Computed values

trigonal La-Co-Pd compound La6Co2Pd(11-20) in P-31m, film 13.9 angstroms in thickness | SG4 | density of states within about 0.2 eV of the Fermi energy 1.104 states/eV per atom
tetragonal Mo-Rh compound MoRh4 in I4/mmm | DFT-r2SCAN | lattice parameter along the a axis 2.708 Å | lattice constant c 19.18 Å | density 11.98 g/cm³ | ⟨d_NN⟩ 2.680 Å | average distance from Mo to its 12 nearest neighbors 2.703 Å
rhombohedral Mg-Rh-Pd-Ag compound Mg4RhPd2Ag in R-3m, neutral missing silver atom, 32 atoms/cell | DFT-HSE06 | density of states within about 0.4 eV of the Fermi energy 0.331 states/eV per atom
Sr2Sn3O8 in C2/m | DFT-PBEsol (remark: doubtful) | hole effective mass m_h* harmonically averaged over directions 5.080 mₑ
cubic ordered Mg0.25Cd0.75Se in P-43m, substitutional arsenic on the selenium site, 1 in every 16 substituted | DFT-PBEsol | substitution energy E_sub 2.30 eV
BiSbTe3 in Pmn21 | HISS | calculated direct band gap 1.156 eV | hole effective mass m_h* harmonically averaged over directions 0.425 mₑ [lab value: BiSbTe3 (R-3m): hole mass 0.14 m_e (single crystal, cyclotron mass, p-type metallic sample, Shubnikov-de Haas oscillations)]
rhombohedral Y2Ga2Se (yttrium gallium selenide) in R-3m | SevenNet-0 (machine-learned potential) (remark: without LO-TO splitting) | top zone-centre optical mode 214 cm-1
NbS2H in R3m | DFT-r2SCAN (remark: doubtful: it includes the strain energy of another functional's geometry) | enthalpy of formation -0.98 eV per atom
Ru7Co3 in P-6m2, Mn substituting for Co (site 1 of 2), 16.7% Mn | DFT-r2SCAN (remark: doubtful) | net magnetic moment of the simulation cell (spin only) 11 Bohr magnetons
CsCu2Cl2I in P21/m, (100) surface, 7.1 Å film | r2SCAN+SOC (remark: doubtful: it includes the strain energy of another functional's geometry) | surface energy per unit area 0.15 J m⁻²
MnBi2S4 in I41/amd | PBEsol+SOC | largest local spin magnetic moment μ_spin 3.970 Bohr magnetons | maximum on-site orbital magnetic moment (absolute value) 0.011 Bohr magnetons
tetragonal Sc-Zr-Zn compound ScZrZn2(110) in P4/mmm, film 4.6 angstroms in thickness | BLYP | density of states within about 0.2 eV of the Fermi energy 1.583 states/eV per atom
tetragonal BeZnSe2 (beryllium zinc selenide) in P-4m2, neutral beryllium-on-zinc antisite, 32 atoms/cell | MN12-SX | calculated maximum gap around the Fermi energy 3.529 eV | calculated energy of the lowest unoccupied state relative to the highest occupied state 3.529 eV
monoclinic Er2Zr2O7 (erbium zirconium oxide) in C2/m | TASK | net magnetic moment μ 0.55 μB/atom
Mg2ZrRh in P4mm | DFT-r2SCAN | lattice parameter along the a axis 3.250 Å | lattice constant c 7.373 Å
Rb2TlAs in Amm2 | DFT-PBEsol | incompressibility 15 GPa